Calculated properties

Formula	System	Functional	Remark	Result
gas-phase formation of Sc(SiH3)Cl2 and HCl from ScCl3 and SiH4 by silylation	-	r²SCAN-D4//ωB97X-D3(BJ)	not checked against measurements	reaction enthalpy ΔHr (298 K) 226.1 kJ/mol
the gas-phase reaction vtms → SiH(CH3)3 + C2H2	vtms: vinyltrimethylsilane, SiC5H12	ωB97M-V//PBE0-D3(BJ)	not checked against measurements	heat of reaction, ΔH, at 298 K 181.7 kJ/mol
bimolecular gas-phase addition step N2H4 + MoOCl4 → Mo(NH2NH)(OH)Cl4	-	ωB97M-V//ωB97X-D3(BJ)	not checked against measurements	reaction enthalpy ΔHr (298 K) -22.8 kJ/mol; reaction Gibbs free energy (T = 100 °C, p = 1 bar) 42.2 kJ/mol; reaction Gibbs free energy (T = 200 °C, p = 1 bar) 59.4 kJ/mol; reaction Gibbs free energy (T = 300 °C, p = 1 bar) 76.3 kJ/mol; reaction Gibbs free energy (T = 400 °C, p = 1 bar) 92.9 kJ/mol
the gas-phase reaction Al(CH3CH(CH2)CH3)Br2 → Al(CH3)Br2 + CH3CHCH2	-	ωB97M-V//PBE0-D3(BJ)	not checked against measurements	heat of reaction, ΔH, at 298 K 80.5 kJ/mol
gas-phase reaction Pd(Me-amd)2 + H2O → Pd(OH)(Me-amd) + HMe-amd	Me-amd: N,N'-dimethylacetamidinato	r²SCAN-D4//PBE0-D3(BJ)	not checked against measurements	ΔrH(298 K) 129.5 kJ/mol
abstraction reaction MoCl5 + SiH3 → MoCl4 + SiH3Cl in the gas phase	-	PBE0-D3(BJ)//ωB97X-D3(BJ)	the same calculation in ωB97M-V missed its lab check on transition metals' reaction enthalpies	reaction enthalpy ΔHr (298 K) -268.0 kJ/mol
gas-phase reaction BH2N(C(CH3)(NCH3))(CH3) → BHN(C(CH3)(NCH3))(CH3) + H	-	RPBE//PBE0-D3(BJ)	not checked against measurements	heat of reaction, ΔH, at 298 K 334.6 kJ/mol
gas-phase reaction GaH2(nPr) → GaH + C3H8	-	ωB97M-V//PBE0-D3(BJ)	not checked against measurements	ΔrH(298 K) 40.1 kJ/mol; ΔGr at 298 K and 1 bar 3 kJ/mol; ΔGr at 500 K and 1 bar -22 kJ/mol; ΔGr at 700 K and 1 bar -46 kJ/mol
the gas-phase reaction Ti(OMe)4 + NH3 → Ti(NH2)(OMe)3 + MeOH	-	r²SCAN-D4//PBE0-D3(BJ)	not checked against measurements	ΔrH(298 K) 70.5 kJ/mol
the gas-phase abstraction HfF4 + H → HfF3 + HF	-	ωB97M-V//ωB97X-D3(BJ)	this method missed its lab check on transition metals' reaction enthalpies; strong spin-orbit coupling is left out	reaction enthalpy ΔHr (298 K) 98.4 kJ/mol; reaction Gibbs free energy (T = 100 °C, p = 1 bar) 79.8 kJ/mol; reaction Gibbs free energy (T = 200 °C, p = 1 bar) 75.5 kJ/mol; reaction Gibbs free energy (T = 300 °C, p = 1 bar) 71.6 kJ/mol; reaction Gibbs free energy (T = 400 °C, p = 1 bar) 68.0 kJ/mol
gas-phase reaction SiH2(NHtBu)2 + HF → SiH2F(NHtBu) + tBuNH2	-	PBE0-D3(BJ)	not checked against measurements	ΔrH(298 K) -81.8 kJ/mol; ΔS of reaction at T = 298 K and p = 1 bar 41 J/(mol K)
gas-phase reaction RuCp2 + H2 → RuCpH + CpH	-	ωB97M-V//PBE0-D3(BJ)	not checked against measurements	ΔrH(298 K) 356.6 kJ/mol; ΔGr at 298 K and 1 bar 327 kJ/mol; ΔGr at 500 K and 1 bar 307 kJ/mol; ΔGr at 700 K and 1 bar 288 kJ/mol
gas-phase reaction Si(nPr)(OMe)3 + H2O → Si(nPr)(OH)(OMe)2 + MeOH	-	ωB97M-V//PBE0-D3(BJ)	not checked against measurements	ΔrH(298 K) 1.4 kJ/mol; ΔGr at 298 K and 1 bar -3 kJ/mol; ΔGr at 500 K and 1 bar -8 kJ/mol; ΔGr at 700 K and 1 bar -13 kJ/mol
the gas-phase oxidative addition Mo(CO)5 + HI → MoHI(CO)5	-	PBE0-D3(BJ)//ωB97X-D3(BJ)	the same calculation in ωB97M-V missed its lab check on transition metals' reaction enthalpies	reaction enthalpy ΔHr (298 K) -97.7 kJ/mol
the gas-phase protolysis RhH(CO)4 + HCOOH → Rh(HCOO)(CO)4 + H2	-	r²SCAN-D4//ωB97X-D3(BJ)	the same calculation in ωB97M-V missed its lab check on transition metals' reaction enthalpies	reaction enthalpy ΔHr (298 K) 46.2 kJ/mol
gas-phase reaction SnEt4 → SnHEt3 + C2H4	-	ωB97M-V//PBE0-D3(BJ)	not checked against measurements	ΔrH(298 K) 107.3 kJ/mol; ΔGr at 298 K and 1 bar 58 kJ/mol; ΔGr at 500 K and 1 bar 23 kJ/mol; ΔGr at 700 K and 1 bar -12 kJ/mol
gas-phase reaction SiI4 → SiI3 + I	-	r²SCAN+rVV10//PBE0-D3(BJ)	-	heat of reaction, ΔH, at 298 K 254.7 kJ/mol
gas-phase reaction MoO2(NMe2)2 → MoO2H(NMe2) + MeN=CH2	-	r²SCAN-D4//PBE0-D3(BJ)	not checked against measurements	ΔrH(298 K) 179.7 kJ/mol
the gas-phase oxidative addition MoCp2 + Si2H6 → Mo(SiH3)2Cp2	-	PBE0-D3(BJ)//ωB97X-D3(BJ)	the same calculation in ωB97M-V missed its lab check on transition metals' reaction enthalpies	reaction enthalpy ΔHr (298 K) -180.5 kJ/mol
gas-phase reaction Al(N(CH3)2)Cl2 → Al(N(CH3)2)Cl + Cl	-	PBE0-D3(BJ)	not checked against measurements	heat of reaction, ΔH, at 298 K 482.5 kJ/mol; molar reaction entropy at 298 K, 1 bar 141 J/(mol K)
gas-phase reaction CH3CH(CH3)NCH2 → CH3CHCH3 + CH2N	-	CCSD(T)//PBE0-D3(BJ)	not checked against measurements	heat of reaction, ΔH, at 298 K 307.3 kJ/mol
gas-phase reaction CFCOH → CFCO + H	-	r²SCAN+rVV10//PBE0-D3(BJ)	-	heat of reaction, ΔH, at 298 K 229.4 kJ/mol
gas-phase reaction AlBrI2 → AlI2 + Br	-	r²SCAN-D4//PBE0-D3(BJ)	not checked against measurements	heat of reaction, ΔH, at 298 K 390.9 kJ/mol
gas-phase reaction AlMe2(OtBu) → AlMe2(OH) + Me2C=CH2	-	ωB97M(2)//PBE0-D3(BJ)	not checked against measurements	ΔrH(298 K) 59.5 kJ/mol